First-principles data

With r2SCAN, we obtain for a neutral Sb vacancy (next to 1 Al and 3 B) in BAlSb2 (space group R3m) (28-atom cell, from the pure elements) a formation energy of 3.77 eV. With HSE06, we obtain for ZnK4P2 (space group R-3m, #166) a computed smallest direct gap of 1.652 eV.